{"compound": "ZnInGaSe3Te", "space_group": "P1", "method": "r2SCAN", "lattice constant a [Å]": 5.869, "lattice constant b [Å]": 5.874, "lattice constant c [Å]": 6.904}
{"compound": "LiBaBi", "space_group": "P63/mmc", "system": "(11-20) surface, 12.4 Å film", "method": "HSE06", "ionization energy [eV]": 3.50}
{"compound": "Mg3Y2 (110)", "space_group": "P4/mmm", "system": "film 10.5 angstroms in thickness", "method": "HSE06", "remark": "doubtful: it includes the strain energy of another functional's geometry", "surface energy [J/m²]": 0.94}
{"compound": "ordered chalcopyrite zinc tin phosphide", "system": "In-on-Zn substitution, with 25% indium", "method": "r2SCAN", "lattice constant a [Å]": 5.773, "lattice constant c [Å]": 11.34, "mean distance from the doped site to its 4 nearest neighbours [Å]": 2.553, "change in volume per atom [%]": 4.514}
{"compound": "AgAlGeSe4", "space_group": "I-4", "system": "Br substituting for Se, 1 in 20", "method": "PBEsol", "net spin moment of the cell [μB]": 1, "largest spin moment on one atom [μB]": 0.199}
{"compound": "TiCuGeSi (100)", "space_group": "P4/nmm", "system": "film 7.2 angstroms in thickness", "method": "LDA", "remark": "doubtful: it includes the strain energy of another functional's geometry", "surface energy [J/m²]": 2.21}
{"compound": "Sb4Se3", "space_group": "R-3m", "system": "neutral Sb self-interstitial, 28-atom supercell", "method": "HSE06+D3(BJ)", "computed gap between filled and empty levels [eV]": 0.000}
{"compound": "Cu2HfSe2S", "space_group": "P21/m", "method": "PBEsol", "formation energy [eV per atom]": -0.79}
{"compound": "ZnIr2Te4", "space_group": "I41/amd", "system": "Ga-on-Zn substitution, site fraction 1/4", "method": "r2SCAN", "lattice constant a [Å]": 7.989, "lattice constant c [Å]": 11.30, "mean distance from the doped site to its 4 nearest neighbours [Å]": 2.774, "change in volume per atom [%]": 1.329}
{"compound": "Rb2ZnGe (010)", "space_group": "Cmcm", "system": "film 7.8 angstroms in thickness", "method": "vdW-DF2", "remark": "doubtful: it includes the strain energy of another functional's geometry", "surface energy [J/m²]": 0.47}
{"compound": "Ti2Sn3S6Se4", "space_group": "P3m1", "system": "Bi-on-Se substitution (site 1 of 4), site fraction 1/12", "method": "r2SCAN+D3(BJ)", "remark": "doubtful: a label or description may not fit the structure that was computed", "mean distance from the doped site to its 3 nearest neighbours [Å]": 2.846}
{"compound": "GaAl2As3", "space_group": "P63mc", "system": "(10-10) surface, 3.5 Å film", "method": "LDA", "ionization energy [eV]": 5.73}